Calculated properties

vdW-DF-C09 run on BaGa4Al3 in P4/mmm finished: density of states within about 0.2 eV of the Fermi level = 0.295 states/eV per atom
HSE run on Pb2Si2CGe3 in Cm finished: density of states within about 0.4 eV of the Fermi level = 0.082 states/eV per atom
GGA-PBEsol run on Mg2In3GaO8 in R-3m, (11-20)-plane biaxial strain: -3.6%, cell clamped out of plane finished: energy relative to the unstrained cell = 36.06 meV/atom, mean in-plane stress, positive in tension = -14.10 GPa
DD-RSH-CAM run on Mg6SO3Se2 in P1, (100)-plane biaxial strain: +3%, cell clamped out of plane finished: calculated smallest direct gap = 3.439 eV
HSE run on Ag2ZnSiSSe3 in Cm (remark: doubtful: it includes the strain energy of another functional's geometry) finished: formation energy = -0.50 eV per atom
GGA-PBEsol run on TiV2C2 in Immm finished: formation energy = -0.71 eV per atom
rVV10 run on BiInSb2Te6 in R3m (remark: without LO-TO splitting) finished: highest zone-center phonon frequency = 152 cm⁻¹
HSE run on Mg3VO4 in P2/c, (100) in-plane biaxial strain of -2.4% finished: lowest optical phonon at the zone centre (negative if imaginary) = 224.5 cm⁻¹